Calculated properties

BF3 adsorbed on a bare TiSi2 (C54) (001) slab, molecular adsorption, coverage 0.64 nm⁻²
functional: optB88-vdW
remark: not checked against measurements; the thin slab distorts; the surface is metastable, as it has a lower form
adsorption energy (negative if bound): -1.11 eV